CsZnF3 [Pm-3m], compare: structure by RPBE against the same structure → RPBE energy above the lower-energy polymorph in the attempt's report 76 meV/atom
Al1 F6 Li1 Rb2 [Fm-3m, No. 225], compare: structure by RPBE against the same structure → RPBE energy above the lower-energy polymorph in the attempt's report 32 meV/atom
ZrOS [R-3m], compare: structure by RPBE against the same structure → RPBE energy above the lower-energy polymorph in the attempt's report 34 meV/atom
Al1 O4 P1 [Fddd, No. 70], compare: structure by RPBE against the same structure → RPBE energy above the lower-energy polymorph in the attempt's report -7 meV/atom
KPbIF2 [I4mm], compare: structure by RPBE against the same structure → RPBE energy above the lower-energy polymorph in the attempt's report 10 meV/atom
Mn1 O3 Pb1 [R-3m, No. 166], compare: structure by RPBE against the same structure → RPBE energy above the lower-energy polymorph in the attempt's report 93 meV/atom
Cu1 Li1 O2 [C2/m, No. 12], compare: structure by RPBE against the same structure → RPBE energy above the lower-energy polymorph in the attempt's report 12 meV/atom
SrTa2O6 [P4/mmm], compare: structure by RPBE against the same structure → RPBE energy above the lower-energy polymorph in the attempt's report 25 meV/atom